Computed values

crystal	space group	system	method	remark	result
Si0.5Ge0.5(100)-(2×1), with one H on each dimer atom	-	etch step (*Ge)(*Si)GeF2 + HF(g) → (*Ge)GeF3 + *SiH (HF breaking the Ge-Si back bond; once the site has reacted with 1 HF), at the Ge that starts bonded to F at 1.75, F at 1.77, Si at 2.39 and Ge at 2.43 Å, whose 2.39 Å bond breaks, 1.22 nm² cell	rev-vdW-DF2//r2SCAN+rVV10	not checked against measurements; one random arrangement of the alloy	adsorption energy before reaction (negative if bound) -0.39 eV; reaction energy (from the separated reactants to the product) -0.21 eV
amorphous In-Zn oxide (In:Zn = 1:5)	-	Zn atom (neighbours O at 1.97, 1.98 and 2.00 Å; nearest metal Zn at 2.81 Å; 1.9 Å from the defect) at an O vacancy with one H 2.0 Å away (charge 0; as H on metal; the missing O was bonded to 4 Zn; the metals nearest to the vacant site are Zn at 1.9 Å, Zn at 1.9 Å, Zn at 2.3 Å, Zn at 2.4 Å and Zn at 3.4 Å)	LAK on r2SCAN geometries	not checked against measurements; a learned potential made the glass; it may ionize in a larger cell; the isotropic part lacks core polarization; this form is never the stable one in HSE06	isotropic ⁶⁷Zn hyperfine coupling 202 MHz; principal ⁶⁷Zn hyperfine value (smallest in size) 193 MHz; principal ⁶⁷Zn hyperfine value (middle in size) 194 MHz; principal ⁶⁷Zn hyperfine value (largest in size) 219 MHz
monoclinic HfO2	P21/c	Sr on Hf's site next to interstitial Cu, charge +1, atom: O with 1 Cu at 1.83 Å, 2 Hf at 2.07 to 2.25 Å and 1 Sr at 2.37 Å, 1.8 Å from the defect	HSE06 ΔSCF on r2SCAN geometries	such values missed their lab check	core-level O 1s binding-energy shift (relative to the same site in the perfect crystal) 0.73 eV; core-level O 1s binding-energy shift (relative to the mean over O's sites in the perfect crystal) 0.47 eV
amorphous phase of In-Ga-Zn-O with 1:2:1 cation stoichiometry	-	metal with a share of the trapped electrons at an O vacancy holding one H (charge -1; with two electrons trapped on metals)	HSE06 ΔSCF on r2SCAN geometries	not checked against measurements; a learned potential made the glass; some sites may ionize in a larger cell; some sites aren't minima in HSE06; some sites include a lasting rearrangement of the glass; most sites are probably less stable than at charge +1	scatter (1σ) of the core-level Ga 2p binding-energy shift (over 21 sites where that is Ga) 0.20 eV; scatter (1σ) of the core-level In 3d binding-energy shift (over 22 sites where that is In) 0.29 eV
supported Ta6 cluster on low-cristobalite SiO₂(101) covered with OSiMe3 at 2.4 groups/nm² and OH at 2.4 groups/nm²	-	most stable cluster geometry obtained, surface reaction not included	HSE06+D3(BJ)//r2SCAN+rVV10	the same calculation in r2SCAN+rVV10 missed its lab check; an atom lies within the surface; may include a change of the surface itself; rests on an intact structure that is metastable against reacting with the surface	binding energy per atom against isolated adatoms (positive if bound) 4.08 eV
Au at the Σ19 (116) symmetric tilt grain boundary about [11̄0] in bcc Mo	-	one impurity atom per 0.61 nm²	PBEsol	only its sign in r2SCAN was checked against measurements	Rice-Wang change in the work of separation per solute atom (negative if embrittling) (solute left where the cleavage finds it) -0.67 eV
gas-phase protolysis Sb(N(CH₃)₂)3 + N₂H₄ → Sb(N(CH₃)₂)2(NH₂NH) + HN(CH₃)₂	-	-	ωB97M-V//ωB97X-D3(BJ)	-	Eckart tunneling factor at the highest transition state (100 °C) 2.3; Eckart tunneling factor at the highest transition state (200 °C) 1.7; Eckart tunneling factor at the highest transition state (300 °C) 1.4; Eckart tunneling factor at the highest transition state (400 °C) 1.3
Mo₃Si	Pm3̄n, No. 223	K atom occupying a Mo lattice site (K_Mo), chemical-potential range limited by precipitation of the pure elements or by vacancies forming spontaneously, without other compounds as competing phases	PBEsol on r2SCAN geometries	not checked against measurements	solution energy (Mo-rich, K from bulk K) 6.32 eV; solution energy (Si-rich, K from bulk K) 5.83 eV
diamond cubic Si	-	Au–Mn defect pair (Au_Si–Mnᵢ), charge 0, spin 2, about Cs symmetry, nucleus: Si with 4 Si at 2.32 to 2.36 Å, 4.83 Å from the atom with the most spin	r2SCAN on HSE06 geometries	sensitive to the k-mesh; the isotropic part lacks core polarization	isotropic ²⁹Si hyperfine coupling a -14.0 MHz; axial ²⁹Si hyperfine coupling b (A∥ = a + 2b) -1.64 MHz
monoclinic ZrO₂	P2₁/c, No. 14	La–Ti defect pair (La_Zr–Ti_Zr), charge -2, spin 1/2, about C1 symmetry, nucleus: O with 2 Zr at 2.03 to 2.06 Å and 1 Ti at 2.10 Å, 2.1 Å from the atom with the most spin	r2SCAN on HSE06 geometries	in a test radical the isotropic part was over 25% off the all-electron value	isotropic ¹⁷O hyperfine coupling a 0.59 MHz; axial ¹⁷O hyperfine coupling b (A∥ = a + 2b) -1.32 MHz
F-precovered Ru(0001) (11.8 × 10¹⁴ F cm⁻²): H₂* → 2 H*	-	supercell area of 1.02 nm²	RPBE//rev-vdW-DF2	not checked against measurements	reaction energy (each species adsorbed separately) 0.03 eV
V2N	P-31m	Mn migration by the vacancy mechanism, on V's site, paired with a vacancy of V	optB86b-vdW on r2SCAN geometries	the same calculation in r2SCAN missed its lab check	activation energy of diffusion at a fixed vacancy concentration 2.00 eV